Crystal & Space group & Method & Cell volume per atom [Å³/atom] \\
\hline
trigonal SrAg2S2 & P-3m1 & WC & 21.6 \\